Computed values

Calculations on CsCd$_{4}$Bi$_{3}$ [No. 123] with GGA-PBEsol (remark: doubtful: it relaxed to a cell whose proportions differ from the given one's by over 8%) yield a C$_{33}$ of 29.16 GPa, a C$_{44}$ of 5.35 GPa, a Poisson's ratio (Voigt–Reuss–Hill average) of 0.411, an aggregate compressional wave velocity V$_{P}$ of 2.128 km/s, a speed of sound (shear waves, polycrystal) of 0.827 km/s and a Debye temperature Θ$_{D}$ from the average sound velocity of 87.57 K. Calculations on LiCoSi2O6 [R3] with GGA-PBEsol yield a conduction-band effective mass of 2.92 m_0. Calculations on C2H7ClN4O5 [P21/c] (at 6 GPa) with HSE06+D3(BJ) yield a calculated energy band gap of 6.5 eV. Calculations on Nb$_{5}$B$_{6}$ [No. 65] (-1% biaxial strain in the (001) plane) with r²SCAN yield a N(E) within ~0.4 eV of E$_{F}$ of 0.268 states/eV per atom, a strain energy per atom of 4.126 meV per atom and a mean in-plane stress (negative in compression) of -6.075 GPa.